clean Si(001)-(2×1) under +3.0% biaxial strain, reaction SiH2Cl2(g) → SiH2Cl* + Cl* (dissociative adsorption; the two halves go to facing atoms of two dimer rows) at whichever two nearby dimer atoms give the lowest path (bare Si and bare Si), lateral cell area of 2.51 nm² | r²SCAN+rVV10 (remark: not checked against measurements; a bare dimer is flat rather than buckled in some state; on this stretched face a flat dimer may be lower; the surface has already gained unpaired spins) | adsorption energy before reaction, E(adsorbed) − E(separated) -0.46 eV
α-cristobalite SiO2(101) with 4.9 single silanols per nm², etch step (*O)2ZrF2 + HCl(g) → (*O)ZrClF2···*OH (HCl adding across the Zr-O back bond; once the site has reacted with 1 HF; Zr in place of the reacting Si atom; the site also has a dative bond to *OH), 1.63 nm² cell | r²SCAN+rVV10 (remark: not checked against measurements) | E$_{ads}$ = E(surface + reactant) − E(surface) − E(reactant) -0.46 eV | energy of reaction (infinitely separated reactants to product) -0.61 eV | reaction energy ΔE at the best site identified (product minus isolated reactants) -0.74 eV
(0001) face of β-Si$_3$N$_4$ bearing 6.0 NH$_2$ and 6.0 NH per 100 Å², reaction N-H* + SiHCl3 → N-SiCl3* + H2 (first ligand exchange), lateral cell size 1.50 nm² | rev-vdW-DF2//r²SCAN+rVV10 (remark: not checked against measurements) | E(pre-reaction complex) − E(surface) − E(gas-phase reactant) -0.55 eV | net energy change from isolated reactants to isolated products -1.06 eV | reaction energy ΔE from non-interacting reactants to adsorbed products, desorption not included -1.14 eV | volatile by-product desorption energy 0.07 eV
otherwise H-passivated Si(001)-2×1 surface, reaction C2H2(g) → C2H2* (addition to dangling bonds; one C atom bonds to each site) at the two atoms of one dimer (bare Ge and bare Ge), lateral cell area of 2.36 nm² | HSE06-D3(BJ)//r²SCAN+rVV10 (remark: not checked against measurements) | adsorption energy before reaction, E(adsorbed) − E(separated) -0.57 eV | E$_{rxn}$ (product vs. separated reactants) -2.25 eV
chlorine-passivated germanium (001) surface with 2×1 periodicity, reaction GeH4(g) + Cl* → H* + GeH3Cl(g) (exchange with a surface group; the two bonds swap partners) at a surface Sn atom next to Ge, lateral cell area of 2.56 nm² | HSE06-D3(BJ)//r²SCAN+rVV10 (remark: not checked against measurements) | adsorption energy before reaction, E(adsorbed) − E(separated) -0.23 eV | E(separated products) − E(separated reactants) 0.20 eV | product-complex energy relative to the separated reactants (products adsorbed, not yet desorbed) -0.08 eV | energy of desorption of the gaseous product 0.27 eV
H-terminated GaN(0001), reaction NH2(g) + H* → NH3(g) (abstraction by a radical) at a surface Ga atom, 3/4 ML H, 1.05 nm² supercell | rev-vdW-DF2//r²SCAN+rVV10 (remark: not checked against measurements) | adsorption energy before reaction, E(adsorbed) − E(separated) -1.74 eV | E(separated products) − E(separated reactants) -1.44 eV | product-complex energy relative to the separated reactants (products adsorbed, not yet desorbed) -3.17 eV | energy of desorption of the gaseous product 1.73 eV
hydrogen-terminated germanium (111) with one Ge-H bond per top-layer atom, etch step (*Ge)SiH2F + H2O(g) → *GeH + SiH2F(OH)(g) (H2O breaking the last Si-Ge back bond), 1.25 nm² slab model | HSE06-D3(BJ)//r²SCAN+rVV10 with a CCSD(T) cluster correction (remark: not checked against measurements) | E$_{ads}$ = E(surface + reactant) − E(surface) − E(reactant) -0.23 eV | net energy change from isolated reactants to isolated products -0.71 eV | adsorbed product complex energy with respect to the isolated reactants -0.95 eV | desorption energy E$_{des}$ of the volatile product 0.24 eV
otherwise H-covered 4H-SiC(0001), reaction NH3(g) → NH2* + H* (dissociative adsorption) at two neighbouring top atoms (bare Si and bare Si), 0.98 nm² cell | rev-vdW-DF2//r²SCAN+rVV10 (remark: not checked against measurements; its electronic state is in doubt) | adsorption energy before reaction, E(adsorbed) − E(separated) -1.85 eV | E$_{rxn}$ (product vs. separated reactants) -3.60 eV
clean monoclinic HfO$_2$(-111) surface, ligand transfer O* + PCl3 → O-PCl2* + Cl*, which hands Cl to a top Hf atom (originally bonded to 6 O), A = 1.31 nm² per surface cell | rev-vdW-DF2//r²SCAN+rVV10 (remark: not checked against measurements) | E$_{ads}$ of the reactant prior to reaction (more negative = stronger binding) -0.90 eV
clean (0001)-oriented α-Al$_2$O$_3$ slab, etch step *AlCl + HCl(g) → *AlCl-Cl + H (on 1 O) (HCl splitting its H-Cl bond; once the site has reacted with 1 HCl), A = 1.37 nm² per surface cell | RPBE//r²SCAN+rVV10 (remark: not checked against measurements) | E$_{ads}$ of the reactant prior to reaction (more negative = stronger binding) -0.46 eV | product energy with respect to the separated reactants 0.22 eV
hydroxylated MgO(111), with 13.1 bridging OH per nm², reaction O-H* + HfCl4 → O-HfCl3* + HCl (first ligand exchange), 0.91 nm² cell | HSE06-D3(BJ)//r²SCAN+rVV10 (remark: not checked against measurements) | adsorption energy before reaction, E(adsorbed) − E(separated) -2.96 eV | E(separated products) − E(separated reactants) -2.43 eV | product-complex energy relative to the separated reactants (products adsorbed, not yet desorbed) -2.89 eV | energy of desorption of the gaseous product 0.46 eV